1. wurtzite AlN (P63mc), interstitial N next to interstitial N, in its lowest form at each charge: DD-r2SCAN (remark: not checked against measurements) (+/0) defect level above the top of the valence band 3.18 eV, pressure coefficient of the (+1/0) charge transition level with respect to the valence band edge -3 meV/GPa, pressure dependence of the (+1/0) level depth below EC, d(EC − ET)/dP 46 meV/GPa
2. clean Ru(0001), reaction HfCl4 → HfCl3* + Cl* at a full inhibitor layer of pyridine (bound by pyridine → pyridine*; 2.5 per nm²), A = 1.57 nm², P = 10 Pa: transition-state theory on rev-vdW-DF2//r2SCAN+rVV10 (remark: not checked against measurements; the inhibitors move aside, over an unknown barrier; the product can fall back, so it assumes a further step that takes 1 s; with estimated vibrations) log10 of the site-normalized net reaction rate in s⁻¹ at 150 °C, with competing channels neglected 4.1, log10 of the site-normalized net reaction rate in s⁻¹ at 250 °C, with competing channels neglected 2.2, log10 of the site-normalized net reaction rate in s⁻¹ at 350 °C, with competing channels neglected -0.2
3. non-crystalline InGaZnO4 formed by cooling at 3 kelvin per picosecond, O atom (bonded to 2 In and 1 Zn; 2.51 Å from the defect) at an O vacancy holding two H (charge +2; as one H on metal and a hydroxyl; the missing O was bonded to 2 In and 1 Zn; nearest metals In at 2.1 Å, Zn at 2.1 Å, In at 2.2 Å, Ga at 2.9 Å and Zn at 3.4 Å): HSE06 on r2SCAN geometries (remark: such values missed their lab check; a learned potential made the glass; the sign means little, as η is near 1) C_Q(¹⁷O) -5.63 MHz
4. the gas-phase ion-pair formation e⁻ + RhCp(NH3) → Rh(NH3)⁺ + Cp⁻ + e⁻: ωB97M-V//ωB97X-D3(BJ) (remark: not checked against measurements) thermodynamic threshold energy at 0 K 7.46 eV
5. Rh (Fm-3m, no. 225), isolated 0.19 nm thick (100) slab, 1-atomic-layer slab, [011] transport direction, 300 K: PBEsol on rescaled r2SCAN geometries (remark: not checked against measurements) ballistic-limit G/W 6.69 G₀/nm, ballistic Landauer conductance per cross-sectional area G/A 2.74 ×10¹⁵ S/m², ballistic conductance per unit area relative to bulk 1.18, fraction of bulk conductivity at the same constant scattering time 1.12, G↑/(G↑ + G↓) in the ballistic limit (↑ = majority spin) 37 %
6. pair of neutral Ne and Lu atoms in vacuum, state: lowest found, energy reference: free atoms: scalar-relativistic ωB97M-V (remark: not checked against measurements) interaction energy ΔE_int at 1.2 Å 32.70 eV, interaction energy ΔE_int at 1.3 Å 21.41 eV, interaction energy ΔE_int at 1.4 Å 13.94 eV, interaction energy ΔE_int at 1.5 Å 9.060 eV, interaction energy ΔE_int at 1.6 Å 5.910 eV, interaction energy ΔE_int at 1.8 Å 2.609 eV
7. SiCl2F2(ads) on TiSi2(021) (C49 structure, Si termination, a < c < b): rev-vdW-DF2 change in zero-point vibrational energy (ZPVE) upon adsorption 0.02 eV, sum of net atomic Bader charges over the adsorbate -0.05 e, adsorbate-induced work function change, one adsorbate per 1.36 nm² 0.04 eV, ω_max of the adsorbate (harmonic) 939 1/cm
8. α-quartz SiO2 (P3221, no. 154), nitrogen dopant on an oxygen site neighboring a nitrogen dopant on an oxygen site (N_O–N_O), charge -1, spin 1/2, about C1 symmetry, nucleus: N with 2 Si at 1.67 Å, part of the defect and with the most spin: r2SCAN on HSE06 geometries (remark: HSE06, which gave the structure, may spread the hole too far) ¹⁴N nuclear quadrupole coupling constant 3.65 MHz, spin-up minus spin-down electron count in the atom's Voronoi cell 0.574 electrons
9. orthorhombic PtSi (Pnma, no. 62), r2SCAN cell and atomic positions, with c > a > b: r²SCAN (remark: the lattice has imaginary phonons at 295 K in one or more functionals) mean Fermi velocity vF 8.16 ×10⁵ m/s
10. unsupported (-111) nanosheet comprising 5 cationic layers of m-Hf0.5Zr0.5O2 (P21/c), hafnium and zirconium occupying alternate planes, 3 H2O added to each face of the 44 Å² cell: one-shot HSE06 on r2SCAN+rVV10 orbitals and geometries (remark: not checked against measurements; sensitive to the arrangement of H; the k-mesh can miss a band edge) mean ionization potential (IP) of the top and bottom surfaces 6.89 eV, electron affinity χ (two-surface average) 1.35 eV, calculated band-gap energy (counting any surface states) 5.54 eV
11. vacant O site with 2 of the surrounding O atoms replaced by 2 N near the SiO2/InGaZnO4 interface (both amorphous, model 2), at a depth of 1.2 Å in amorphous InGaZnO4 from interface 1: HSE (remark: one site in one model; the defect moves or rebonds away from this site; a nearby site is lower; a lower structure may be missing; includes a wider rearrangement of the stack; not checked against measurements) ΔE_pass vs. gas-phase N2 and O2 molecules, negative if exothermic, EF at the mid-gap of a-InGaZnO4 8.41 eV
12. gaseous GaClBr, name: bromochlorogallium: r2SCAN-D4//ωB97X-D3(BJ) (remark: not checked against measurements) vertical IE 9.18 eV, first adiabatic ionization energy 8.10 eV, electron affinity (vertical) 2.34 eV, electron affinity E(optimized neutral) − E(optimized anion) 2.97 eV, anion vertical electron detachment energy (VEDE) 3.50 eV